HSE06 gives Ag_Cu in lutetium copper oxide LuCu6O8 (No. 225) (dopant: Ag, 8.33%) a density of states within about 0.4 eV of the Fermi level of 0.296 states/eV per atom.
PBEsol gives Hg_In in strontium copper indium germanide Sr2Cu3InGe4 (No. 115) (on 1 of 4 sublattice sites) a density of states within about 0.4 eV of the Fermi level of 0.324 states/eV per atom.
PBEsol gives H_i[0] in calcium yttrium palladium germanide CaYPd5Ge2 (No. 123) (supercell of 36 atoms) a density of states within about 0.4 eV of the Fermi level of 0.444 states/eV per atom.
PBEsol gives P_O (site 8 of 8) in hafnium niobium titanium oxide HfNbTi2O8 (No. 25) (on 1 of 16 sublattice sites) a density of states within about 0.4 eV of the Fermi level of 0.267 states/eV per atom.
WC predicts that In substituting for Al (next to 2 Ni and 6 Ru) in Ru6NiAl7 (R-3) (1 in 14) has a density of states within about 0.4 eV of the Fermi level of 0.708 states/eV per atom.
r2SCAN+SOC predicts that the palladium silver gallium fluoride PdAg2GaF6 (No. 2) (remark: doubtful: the average over energy may be far from the value at the Fermi level itself, and can even change the other way) has a density of states within about 0.4 eV of the Fermi level of 0.272 states/eV per atom.
r2SCAN gives Zn_Pd in W-Pd compound WPd12 (No. 204) (on 1 of 24 sublattice sites) a density of states within about 0.4 eV of the Fermi level of 0.886 states/eV per atom.
HSE06 predicts that B2 CuPd has a density of states within about 0.4 eV of the Fermi level of 0.419 states/eV per atom.
PBEsol gives SnRh2YMgSi (No. 12) a density of states within about 0.4 eV of the Fermi level of 0.466 states/eV per atom and an energy of mixing from MgYRh2Sn2 and MgYRh2Si2 in the P-3m1 structure of -19.29 meV/atom.
PBEsol gives P_Te in zirconium telluride Zr3Te (No. 123) (on 1 of 8 sublattice sites) a density of states within about 0.4 eV of the Fermi level of 0.898 states/eV per atom.
LDA predicts that Co3Cu3S8 (R-3m) has a density of states within about 0.4 eV of the Fermi level of 0.640 states/eV per atom.
r2SCAN+SOC gives the scandium titanium nitride Sc5Ti3N8 (No. 166) a density of states within about 0.4 eV of the Fermi level of 0.257 states/eV per atom.
LDA predicts that the Y-Cu-Ga compound YCu3Ga2 (No. 65) has a density of states within about 0.4 eV of the Fermi level of 0.371 states/eV per atom.
HSE06 predicts that Vac_Al[0] (next to 6 Al, 1 Ir and 6 Pd) in Ir-Pd-Al compound IrPd3Al4 (No. 146) (supercell of 32 atoms) has a density of states within about 0.4 eV of the Fermi level of 0.326 states/eV per atom.
r2SCAN gives Al_Pt in Mo-Pt-Ni compound MoPtNi2 (No. 62) (on 1 of 8 sublattice sites) a density of states within about 0.4 eV of the Fermi level of 0.747 states/eV per atom.
HISS gives Ti_Nb in Ta-Nb-W-Mo compound TaNb2W4Mo (No. 47) (on 1 of 8 sublattice sites) a density of states within about 0.4 eV of the Fermi level of 0.515 states/eV per atom.
HISS predicts that the Ca-Mg-Au-Al compound Ca2MgAu3Al4 (No. 115) has a density of states within about 0.4 eV of the Fermi level of 0.406 states/eV per atom.
vdW-DF-cx gives Sb_Sn in ordered Sn0.2Ge0.8 (No. 74) (on 1 of 6 sublattice sites) a density of states within about 0.4 eV of the Fermi level of 0.203 states/eV per atom.
SG4 gives Pt_Rh in Nb-Rh-Ni-Al compound NbRhNi8Al2 (No. 123) (on 1 of 4 sublattice sites) a density of states within about 0.4 eV of the Fermi level of 0.901 states/eV per atom.
HLE17 gives As substituting for Ge in Mg3PdAl3Ge2 (P-62m) (16.7% As) a density of states within about 0.4 eV of the Fermi level of 0.215 states/eV per atom.
LDA predicts that Va_Ir[0] (site 2 of 2) in V-Mo-Ir compound VMoIr6 (No. 187) (supercell of 24 atoms) has a density of states within about 0.4 eV of the Fermi level of 0.600 states/eV per atom.
PBEsol gives Cd substituting for Ga in Ba5Ga2Al3Sn (P-6m2) (12.5% Cd) (remark: doubtful) a density of states within about 0.4 eV of the Fermi level of 0.458 states/eV per atom.
HISS gives the Pd-Ni compound PdNi5 (No. 164) (remark: doubtful: the cell isn't fully relaxed) a density of states within about 0.4 eV of the Fermi level of 0.376 states/eV per atom, a spin polarisation near the Fermi level of -41.23 % and a largest spin moment on one atom of 1.240 μB.
r2SCAN predicts that Vac_W[0] (site 2 of 2) in niobium tungsten molybdenum carbide NbW4MoC6 (No. 187) (supercell of 48 atoms) has a density of states within about 0.4 eV of the Fermi level of 0.265 states/eV per atom.
r2SCAN predicts that B_i[0] in Hf3C2Si (No. 194) (supercell of 36 atoms) has a density of states within about 0.4 eV of the Fermi level of 0.252 states/eV per atom.
r2SCAN gives Ga_Al in manganese aluminum (No. 123) (dopant: Ga, 25%) a density of states within about 0.4 eV of the Fermi level of 0.467 states/eV per atom, a spin polarisation near the Fermi level of -41.48 %, a net spin moment of the cell of 10.11 μB and a largest spin moment on one atom of 2.598 μB.
r2SCAN gives a neutral Ge-on-Ti antisite in Ti2Pd9Ge (P4/mmm) (48-atom cell) a density of states within about 0.4 eV of the Fermi level of 0.335 states/eV per atom.
AM05 gives Zr3C2S (No. 194) a density of states within about 0.4 eV of the Fermi level of 0.212 states/eV per atom.
r2SCAN predicts that the Co-Ni-Al compound CoNi4Al3 (No. 65) has a density of states within about 0.4 eV of the Fermi level of 0.609 states/eV per atom.
SCAN+rVV10 gives Si_Cu[0] in barium copper silicide BaCuSi (No. 198) (supercell of 24 atoms) a density of states within about 0.4 eV of the Fermi level of 0.511 states/eV per atom.
r2SCAN+rVV10 predicts that a neutral Sc vacancy in ScIrCoB2 (I-4m2) (25-atom cell) has a density of states within about 0.4 eV of the Fermi level of 0.461 states/eV per atom.
r2SCAN-L gives TaNb2W5 (I4/mmm) a density of states within about 0.4 eV of the Fermi level of 0.559 states/eV per atom.